Within ωB97X-D3(BJ), the gas-phase protolysis ScCp2Cl + HI → ScCp2I + HCl is found to have a length of the reacting Sc–Cl bond in the first reactant of 2.37 angstrom, a Sc–Cl Mayer bond order in the first reactant (reacting bond) of 1.00, a Hirshfeld partial charge on the Sc atom of the first reactant of 0.44 e, a H–I bond length (reacting bond, second reactant) of 1.61 angstrom and a H–I Mayer bond order in the second reactant (reacting bond) of 0.99.